First-principles data

Calculations on the (001) facet of AlVO4 (aluminum vanadate) (C2/m) (terminated by 2 O, with Al beneath, from the bulk band edges) with HSE06 yield an electron affinity of 4.44 eV. Calculations on the (011) facet of Fe5Co6Al (Immm) (terminated by half a layer of Fe, with Co and Al beneath and, on the other side, terminated by half a layer of Fe, with Co, Fe and Co beneath) with r2SCAN yield a mean surface energy of 2.92 J/m² and a mean tensile surface stress averaged over directions of 2.8 N/m. Calculations on the Ca_Ti–Ti_Ca double antisite in layered perovskite Ca3Ti2O7 (charge: 0) with r2SCAN yield an energy to exchange two nearby atoms of 2.36 eV. Calculations on the (001) facet of CuTiF6 (copper(II) hexafluorotitanate) (P-1) (terminated by half a layer of Cu, with 3 F beneath) with r2SCAN yield a calculated gap at face of 1.17 eV.